Simulation summary

When Pd5GaAs [P4/mmm] (r2SCAN structure) is calculated with r²SCAN + Boltzmann transport with a constant mean free path (remark: not checked against measurements), the orbital MR (B ⊥ I, Bλ = 100 T nm, three-axis average) is 1.5 %, the orbital MR (B ⊥ I, Bλ = 1000 T nm, three-axis average) is 45 %, the longitudinal Lorentz-force magnetoresistance Δρ/ρ_0 (three-axis mean, B × mean free path = 100 T nm) is 0.32 % and the longitudinal Lorentz-force magnetoresistance Δρ/ρ_0 (three-axis mean, B × mean free path = 1000 T nm) is 8.8 %.
When Ga2Cd2Sr [I4/mmm] (cell and coordinates from the r²SCAN meta-GGA) is calculated with PBEsol + Boltzmann transport with a constant mean free path (remark: not checked against measurements), the orbital MR (B ⊥ I, Bλ = 100 T nm, three-axis average) is 0.98 %, the orbital MR (B ⊥ I, Bλ = 1000 T nm, three-axis average) is 30 %, the longitudinal Lorentz-force magnetoresistance Δρ/ρ_0 (three-axis mean, B × mean free path = 100 T nm) is 0.30 % and the longitudinal Lorentz-force magnetoresistance Δρ/ρ_0 (three-axis mean, B × mean free path = 1000 T nm) is 8.7 %.
When BiPtSe [P213] (r2SCAN structure) is calculated with HSE06 + Boltzmann transport with a constant mean free path (remark: not checked against measurements), the orbital MR (B ⊥ I, Bλ = 100 T nm, three-axis average) is 1.4 %, the orbital MR (B ⊥ I, Bλ = 1000 T nm, three-axis average) is 53 %, the longitudinal Lorentz-force magnetoresistance Δρ/ρ_0 (three-axis mean, B × mean free path = 100 T nm) is 0.76 % and the longitudinal Lorentz-force magnetoresistance Δρ/ρ_0 (three-axis mean, B × mean free path = 1000 T nm) is 26 %.
When Sn2PdCa [Cmcm] (after r2SCAN structural relaxation, unit cell with a < c < b) is calculated with PBEsol + Boltzmann transport with a constant mean free path (remark: not checked against measurements), the orbital MR (B ⊥ I, Bλ = 100 T nm, three-axis average) is 2.0 %, the orbital MR (B ⊥ I, Bλ = 1000 T nm, three-axis average) is 39 %, the longitudinal Lorentz-force magnetoresistance Δρ/ρ_0 (three-axis mean, B × mean free path = 100 T nm) is 0.83 % and the longitudinal Lorentz-force magnetoresistance Δρ/ρ_0 (three-axis mean, B × mean free path = 1000 T nm) is 17 %.
We ran r²SCAN + Boltzmann transport with a constant mean free path on phi-In2Ag [I4/mcm] (cell and coordinates from the r²SCAN meta-GGA) (remark: not checked against measurements) and found that its orbital MR (B ⊥ I, Bλ = 100 T nm, three-axis average) is 3.5 %, its orbital MR (B ⊥ I, Bλ = 1000 T nm, three-axis average) is 75 %, its longitudinal Lorentz-force magnetoresistance Δρ/ρ_0 (three-axis mean, B × mean free path = 100 T nm) is 2.1 % and its longitudinal Lorentz-force magnetoresistance Δρ/ρ_0 (three-axis mean, B × mean free path = 1000 T nm) is 33 %.
We ran r²SCAN+SOC + Boltzmann transport with a constant mean free path on Cu2LiGe [Fm-3m] (cell and coordinates from the r²SCAN meta-GGA) (remark: not checked against measurements) and found that its orbital MR (B ⊥ I, Bλ = 100 T nm, three-axis average) is 0.69 %, its orbital MR (B ⊥ I, Bλ = 1000 T nm, three-axis average) is 20 %, its longitudinal Lorentz-force magnetoresistance Δρ/ρ_0 (three-axis mean, B × mean free path = 100 T nm) is 0.50 % and its longitudinal Lorentz-force magnetoresistance Δρ/ρ_0 (three-axis mean, B × mean free path = 1000 T nm) is 15 %.
We ran HSE06 + Boltzmann transport with a constant mean free path on Ir3Hf5 [P6_3/mcm] (cell and coordinates from the r²SCAN meta-GGA) (remark: not checked against measurements) and found that its orbital MR (B ⊥ I, Bλ = 100 T nm, three-axis average) is 4.5 %, its orbital MR (B ⊥ I, Bλ = 1000 T nm, three-axis average) is 95 %, its longitudinal Lorentz-force magnetoresistance Δρ/ρ_0 (three-axis mean, B × mean free path = 100 T nm) is 1.9 % and its longitudinal Lorentz-force magnetoresistance Δρ/ρ_0 (three-axis mean, B × mean free path = 1000 T nm) is 22 %.
When ThCr2Si2-type Rh2BaAs2 (cell and coordinates from the r²SCAN meta-GGA) is calculated with r²SCAN + Boltzmann transport with a constant mean free path (remark: not checked against measurements), the orbital MR (B ⊥ I, Bλ = 100 T nm, three-axis average) is 0.90 %, the orbital MR (B ⊥ I, Bλ = 1000 T nm, three-axis average) is 31 %, the longitudinal Lorentz-force magnetoresistance Δρ/ρ_0 (three-axis mean, B × mean free path = 100 T nm) is 0.36 % and the longitudinal Lorentz-force magnetoresistance Δρ/ρ_0 (three-axis mean, B × mean free path = 1000 T nm) is 12 %.
We ran PBEsol + Boltzmann transport with a constant mean free path on beta-Al3Y [R-3m] (cell and coordinates from the r²SCAN meta-GGA) (remark: not checked against measurements) and found that its orbital MR (B ⊥ I, Bλ = 100 T nm, three-axis average) is 2.7 %, its orbital MR (B ⊥ I, Bλ = 1000 T nm, three-axis average) is 65 %, its longitudinal Lorentz-force magnetoresistance Δρ/ρ_0 (three-axis mean, B × mean free path = 100 T nm) is 1.4 % and its longitudinal Lorentz-force magnetoresistance Δρ/ρ_0 (three-axis mean, B × mean free path = 1000 T nm) is 36 %.
We ran r²SCAN + Boltzmann transport with a constant mean free path on cementite-type Pd3Si (DFT-r2SCAN optimised structure, c_0 < a_0 < b_0) (remark: not checked against measurements) and found that its orbital MR (B ⊥ I, Bλ = 100 T nm, three-axis average) is 3.1 %, its orbital MR (B ⊥ I, Bλ = 1000 T nm, three-axis average) is 84 %, its longitudinal Lorentz-force magnetoresistance Δρ/ρ_0 (three-axis mean, B × mean free path = 100 T nm) is 1.9 % and its longitudinal Lorentz-force magnetoresistance Δρ/ρ_0 (three-axis mean, B × mean free path = 1000 T nm) is 30 %.
When 6R-CaSi2 (cell and coordinates from the r²SCAN meta-GGA) is calculated with HSE06 + Boltzmann transport with a constant mean free path (remark: not checked against measurements), the orbital MR (B ⊥ I, Bλ = 100 T nm, three-axis average) is 0.56 %, the orbital MR (B ⊥ I, Bλ = 1000 T nm, three-axis average) is 31 %, the longitudinal Lorentz-force magnetoresistance Δρ/ρ_0 (three-axis mean, B × mean free path = 100 T nm) is 0.12 % and the longitudinal Lorentz-force magnetoresistance Δρ/ρ_0 (three-axis mean, B × mean free path = 1000 T nm) is 3.1 %.
We ran r²SCAN + Boltzmann transport with a constant mean free path on Sn4RuMg [I4/mcm] (cell and coordinates from the r²SCAN meta-GGA) (remark: not checked against measurements) and found that its orbital MR (B ⊥ I, Bλ = 100 T nm, three-axis average) is 5.0 %, its orbital MR (B ⊥ I, Bλ = 1000 T nm, three-axis average) is 130 %, its longitudinal Lorentz-force magnetoresistance Δρ/ρ_0 (three-axis mean, B × mean free path = 100 T nm) is 2.1 % and its longitudinal Lorentz-force magnetoresistance Δρ/ρ_0 (three-axis mean, B × mean free path = 1000 T nm) is 23 %.
We ran HSE06 + Boltzmann transport with a constant mean free path on YAuSn [P63mc] (r2SCAN structure) (remark: not checked against measurements) and found that its orbital MR (B ⊥ I, Bλ = 100 T nm, three-axis average) is 1.8 %, its orbital MR (B ⊥ I, Bλ = 1000 T nm, three-axis average) is 110 %, its longitudinal Lorentz-force magnetoresistance Δρ/ρ_0 (three-axis mean, B × mean free path = 100 T nm) is 0.27 % and its longitudinal Lorentz-force magnetoresistance Δρ/ρ_0 (three-axis mean, B × mean free path = 1000 T nm) is 7.8 %.
We ran HSE06 + Boltzmann transport with a constant mean free path on α-WC (cell and coordinates from the r²SCAN meta-GGA) (remark: not checked against measurements) and found that its orbital MR (B ⊥ I, Bλ = 100 T nm, three-axis average) is 0.68 %, its orbital MR (B ⊥ I, Bλ = 1000 T nm, three-axis average) is 41 %, its longitudinal Lorentz-force magnetoresistance Δρ/ρ_0 (three-axis mean, B × mean free path = 100 T nm) is 0.030 % and its longitudinal Lorentz-force magnetoresistance Δρ/ρ_0 (three-axis mean, B × mean free path = 1000 T nm) is 0.75 %.
When LuGe2 [Cmcm] (DFT-r2SCAN optimised structure, c_0 < a_0 < b_0) is calculated with PBEsol + Boltzmann transport with a constant mean free path (remark: not checked against measurements), the orbital MR (B ⊥ I, Bλ = 100 T nm, three-axis average) is 1.9 %, the orbital MR (B ⊥ I, Bλ = 1000 T nm, three-axis average) is 47 %, the longitudinal Lorentz-force magnetoresistance Δρ/ρ_0 (three-axis mean, B × mean free path = 100 T nm) is 0.90 % and the longitudinal Lorentz-force magnetoresistance Δρ/ρ_0 (three-axis mean, B × mean free path = 1000 T nm) is 20 %.
When PtYGe [Pnma] (r²SCAN meta-GGA geometry, axes labelled c, a, b from longest to shortest) is calculated with HSE06 + Boltzmann transport with a constant mean free path (remark: not checked against measurements), the orbital MR (B ⊥ I, Bλ = 100 T nm, three-axis average) is 2.3 %, the orbital MR (B ⊥ I, Bλ = 1000 T nm, three-axis average) is 48 %, the longitudinal Lorentz-force magnetoresistance Δρ/ρ_0 (three-axis mean, B × mean free path = 100 T nm) is 1.4 % and the longitudinal Lorentz-force magnetoresistance Δρ/ρ_0 (three-axis mean, B × mean free path = 1000 T nm) is 25 %.